Calculated properties

Compound  Space group  Method  DOS near EF (about ±0.4 eV) [states/eV per atom]  Spin polarization near EF [%]  Largest local magnetic moment (spin contribution) [μ_B]
Fe5Al2  R-3m  PBEsol  0.755  -16.37  2.360